Simulation summary

Compound	Space group	Case	Theory	Remark	Result	lab value
NaLuGeS4	P21	-	DFT (r2SCAN)	-	theoretical density 3.99 g/cm3; energy above the lowest-energy combination of other phases 52 meV per atom; cohesion energy 4.32 eV/atom	-
cesium phosphate (Cs<sub>3</sub>PO<sub>4</sub>)	Pmmn, no. 59	-	DFT (r2SCAN)	-	net magnetization 0.00 μ_B/atom	-
In4 Mg1 Sc1	P4/mmm, no. 123	wavelength: 300, thickness: 10	PBE, for the best-conducting or the mean polarisation	-	energy of the first plasmon for the polarisation of highest conductivity or averaged over polarisations 11.51 eV	-
AgNbCl6	R-3	-	r2SCAN+rVV10	-	cell volume per atom 23.9 Å3/atom	-
zinc squarate (ZnC<sub>4</sub>O<sub>4</sub>)	I-4, no. 82	-	DFT (r2SCAN)	-	net magnetization 0.00 μ_B/atom	-
BeMn2Si2O7	P-421m	-	DFT (r2SCAN)	-	net magnetization 0.00 μ_B/atom	-
YThH4	P4/mmm	-	DFT (r2SCAN)	-	calculated energy band gap 0.00 eV	-
Ca6 Ni2 Si1	P-3m1, no. 164	-	DFT (r2SCAN)	-	enthalpy of formation -0.25 eV/atom	-
O2 S2 Sb2 Sr1	P-1, no. 2	-	r2SCAN+rVV10 with independent particles and HSE06's gap, where absorption reaches 1 per μm	by direct transitions alone, 0.16 eV above the indirect gap	optical absorption edge taken at α = 1 μm⁻¹ 1.98 eV	-
La2H3	R-3m	-	r2SCAN+rVV10	-	maximum magnetic moment on an individual atom 0.19 μ_B; net magnetization 0.00 T; spin polarization ratio at the Fermi energy (absolute value) 0.0 %; ferromagnetic stabilization energy relative to the lowest competing magnetic order -15.3 meV per magnetic atom	-
KNaSiF6	F-43m	-	r2SCAN+rVV10	-	net magnetization 0.00 μ_B/atom	-
Ge1 Nb1 Sb1	P4/nmm, no. 129	-	DFT-PBEsol	-	resistivity ρ at 300 K 35.1 micro-ohm cm	-
Al2 N3 Sc1	R3m, no. 160	-	r2SCAN+rVV10	-	net magnetization 0.00 μ_B/atom	-
Cd1 In1 Sr1	Pnma, no. 62	-	DFT (r2SCAN)	-	net magnetization 0.00 μ_B/atom	-
SmTc2Ge2	I4/mmm	-	DFT (r2SCAN)	-	cell volume per atom 18.5 Å3/atom	-
I1 Li2 O6 Sc1	R3, no. 146	-	DFT (r2SCAN)	-	theoretical density 4.49 g/cm3; cohesion energy 4.42 eV/atom	-
zirconium silicate (ZrSiO<sub>4</sub>)	I4<sub>1</sub>/amd, no. 141	-	DFT (r2SCAN)	-	enthalpy of formation -3.42 eV/atom	formation enthalpy = -2033.4 kJ/mol (zircon, 298 K)
titanium diphosphide (TiP<sub>2</sub>)	P4/nmm, no. 129	-	PBEsol, Reuss's bound at 300 K	-	PBEsol-calculated K<sub>Reuss</sub> at 300 K 138 GPa	-
Al1 Cd1 Sb1 Te1	Pmm2, no. 25	-	DFT (r2SCAN)	-	theoretical density 5.03 g/cm3; energy above the lowest-energy combination of other phases 15 meV per atom; cohesion energy 2.77 eV/atom	-
calcium thiocyanate (Ca(SCN)<sub>2</sub>)	C2/c, no. 15	gap: own, wavelength: 589, thickness: 500	DFT (r2SCAN)	-	calculated absorption onset relative to the band gap 0.28 eV; calculated Kane energy parameter of the lowest vertical band-to-band transition 0.22 eV; spread in the absorption edge across light polarizations 0.21 eV; absorption coefficient at 589 nm 0.00 per μm; theoretical maximum solar cell efficiency for a film 500 nm thick 0.0 %; refractive index at 589 nm 2.16	-
Ca1 F3 In1	R3m, no. 160	-	DFT (r2SCAN)	-	high-frequency dielectric constant 3.07; minimum optical phonon frequency at q = 0 100 cm-1; frequency of the highest optical mode at the Γ point (LO–TO splitting included) 437 cm-1; mean infrared-active phonon frequency 153 cm-1	-
Cs2W2O7	R-3m	-	r2SCAN+rVV10	-	net magnetization 0.00 μ_B/atom	-
Ac1 Al2 Cu2	I4/mmm, no. 139	-	DFT (r2SCAN)	-	net magnetization 0.00 μ_B/atom	-
S4 Sr1 Ta2	Pmm2, no. 25	-	DFT (r2SCAN)	-	theoretical density 6.52 g/cm3	-
NbON	I41md	-	DFT (r2SCAN)	-	net magnetization 0.00 μ_B/atom	-
H1 Na1 Pd1	P4/mmm, no. 123	-	DFT-PBEsol	-	resistivity ρ at 300 K 6.4 micro-ohm cm	-
lithium thioindate (LiInS<sub>2</sub>)	P-4m2, no. 115	-	HSE06+D3	-	net magnetization 0.00 μ_B/atom	-
Be1 Br3 Rb1	Immm, no. 71	-	r2SCAN+rVV10	without LO-TO splitting	highest Γ-point phonon frequency 570 cm-1	-
B2 Ba1 Ce1 O6	R-3, no. 148	-	DFT (r2SCAN)	-	net magnetization 0.00 μ_B/atom	-
BaCN2	Pnma	-	hybrid DFT (HSE06)	-	calculated smallest direct gap 4.58 eV	-
RbLiSiO3	Cc	-	DFT (r2SCAN)	-	net magnetization 0.00 μ_B/atom	-
Li3AlCl6	R3	-	hybrid DFT (HSE06)	-	calculated smallest direct gap 6.56 eV; theoretical density 1.70 g/cm3	-